DFT results

| Formula | Symmetry | Method | Result |
|---|---|---|---|
| SrCa₃IrO₆ | C2, monoclinic | DFT (r2SCAN) | m*_h,b 2.9 m₀; effective mass of holes at 12° to the ab-plane normal 6.7 m₀; valence-band hole effective mass at an angle of 12° to a 17 m₀ |
| chinleite-(Nd) (NaNd(SO₄)₂·H₂O) | - | DFT (r2SCAN) | effective hole mass parallel to the ab plane 8.1 m₀ |
| Sc₆MoO₁₂ | R3̄, rhombohedral | DFT (r2SCAN) | effective hole mass parallel to the ab plane 4.2 m₀; m_h* (∥ c) 1.6 m₀ |
| C8H4CaO4 | P21/c | r²SCAN+rVV10 | m*_h,b 9.5 m₀; hole effective mass along a direction 18° from [101̄] 12 m₀; hole effective mass along a direction 2° from [101] 19 m₀ |